First-principles data

At the r²SCAN+rVV10, from the Fermi surface level, Cs2BiHgI6 (space group Fm-3m) shows a mean plasma frequency of 2.47 eV.
At the DFT-r2SCAN level, Mo2CuTmO8 (space group I-4, no. 82) shows an energy of formation of -2.33 eV per atom.
At the DFT-r2SCAN level, V2BaO6 (space group C222, no. 21) shows a density of 3.92 g/cm³, an energy above competing phases of -14 meV/atom and a cohesive energy of 6.00 eV/atom.
At the DFT-r2SCAN level, Ga2BaAs2 (space group P2/m, no. 10) shows a lattice thermal conductivity in its best direction at 300 K by the Boltzmann equation in r2SCAN of 3.94 W/(m K).
According to DFT-r2SCAN, Mg2K2O3 (space group P21/c, no. 14) has a lattice thermal conductivity along a at 300 K by the Boltzmann equation in r2SCAN of 6.31 W/(m K), a lattice thermal conductivity along b at 300 K by the Boltzmann equation in r2SCAN of 5.00 W/(m K), a lattice thermal conductivity along c at 300 K by the Boltzmann equation in r2SCAN of 4.98 W/(m K), a free path beyond which half of the heat is carried at 300 K by the Boltzmann equation in r2SCAN of 23.9 nm, a mean lattice thermal conductivity with one isotope of each element at 300 K by the Boltzmann equation in r2SCAN of 5.50 W/(m K) and a share of the heat-carrying phonons' scattering that is by four-phonon collisions at 300 K by the Boltzmann equation in r2SCAN of 9.3 %.
At the Boltzmann equation in r²SCAN level, LaTlSe2 (space group R-3m, no. 166) shows a share of the lattice thermal conductivity that is tunnelling between modes at 300 K by the Boltzmann equation in r2SCAN of 6.40 %, a ratio of the best direction's lattice thermal conductivity to the worst's at 300 K by the Boltzmann equation in r2SCAN of 1.63, a lattice thermal conductivity in its worst direction at 300 K by the Boltzmann equation in r2SCAN of 0.78 W/(m K), a mean width of the phonons, as a share of their frequency, at 300 K by the Boltzmann equation in r2SCAN of 3.68 % and a mean lattice thermal conductivity in r2SCAN at 300 K of 1.1 W/(m K).
According to DFT-HSE06, Al4GaSb5 (space group R3m, no. 160) has a theoretical least direct gap of 1.34 eV, a theoretical band gap with spin-orbit coupling of 1.11 eV, a density of 4.46 g/cm³ and an energy above competing phases of 1 meV/atom. Measurements on Al0.8Ga0.2Sb (alloy, F-43m) find a band gap of 1.49 eV (300 K, cast ingot, p-type 8.6e17 to 2.8e18 cm-3, optical).
According to MPB, on r²SCAN with the gap of HSE06, AuInSe2 (space group Cc) has a least pitch of two waveguides at 1310 nm of 1157 nm.
At the r²SCAN+rVV10 level, β-VLi3O4 shows a bulk modulus of 72 GPa.
According to DFT-r2SCAN, FeTa4Ge (space group P4/nbm, no. 125) has a shear modulus of 120 GPa and a Young's modulus of 303 GPa.
At the r²SCAN+DMFT at 600 K with a fixed double counting and no 4f levels on trivalent Ce level, Ni2Co15Ce2 (space group R-3m, no. 166) shows an absorption coefficient at 5000 nm by DMFT of 38.9 per μm, a paramagnet's gap in DMFT's optics of 0.0 eV, a weight of the conductivity under 0.5 eV by DMFT, as a share of the bands' of 84 %, a reflectance at 5000 nm by DMFT of 89 % and a solar absorptance of a flat surface by DMFT of 32.8 %.
According to Meep, on r²SCAN, NiTb2Si3 (space group P6/mmm, no. 191) has a wire-grid extinction ratio at 365 nm of 30.5 dB and a wire-grid transmittance at 365 nm of 65 %.